Calculated properties

[r²SCAN] AlAsO4(100) slab (space group I4_1md, tetragonal): ionisation energy = 8.1 eV
[r²SCAN] GeO2(110) slab (space group I4/m, tetragonal): ionisation energy = 8.8 eV